Calculated properties

Compound	System	Method	Remark	Mean initial-state O 1s binding-energy shift (relative to the same atoms without the defect) [eV]
amorphous InGaZnO4	13 O atoms (those within 4 Å of the defect) at an O vacancy (charge +2; the missing O was bonded to 2 In and 1 Ga; nearest metals Ga at 2.4 Å, In at 2.5 Å, In at 2.5 Å, Ga at 3.0 Å and Zn at 3.1 Å)	r²SCAN	not checked against measurements; a learned potential made the glass; without the cell's charged background, about 0.2 eV higher per unit of positive charge	0.26